Computed values

Formula; Symmetry; Method; Result
RbPtTl4Se2; P4/mmm; DFT (PBEsol); net magnetization 0.00 μ_B/atom
monoclinic lead tungsten oxide Pb2WO5; C2/m, no. 12; r2SCAN meta-GGA; "ρ 7.98 g/cc; signed distance to the hull of all other phases (positive above) 4 meV atom⁻¹; cohesive energy 5.35 eV per atom"
tetragonal ThAs2; -; r2SCAN meta-GGA; "ρ 8.73 g/cc; signed distance to the hull of all other phases (positive above) 15 meV atom⁻¹; cohesive energy 5.10 eV per atom; Fermi-level density of states 0.30 per eV per atom"
tetragonal Li2Hg2Al intermetallic; I4mm, no. 107; DFT (PBEsol); "ρ 8.52 g/cc; Fermi-level density of states 0.30 per eV per atom"